First-principles data

At the r²SCAN on r²SCAN+rVV10 geometries level, a surface Cu atom (bonded to 9 Cu, and to O of the adsorbate; 0.1 Å above the adsorbate-free surface's top heavy atom; one of 3 alike) beside intact adsorbed HO2 on bare (111)-oriented copper surface (coverage = 1.14/nm2) (remark: at best metastable, as a reacted form is lower) shows a Cu Bader charge (ground state) of 0.20 e, a Bader charge of Cu with the core hole (hole charge included) of 0.69 e and an initial-state Cu 2p3/2 CLS range over like atoms (max − min) of 0.14 eV.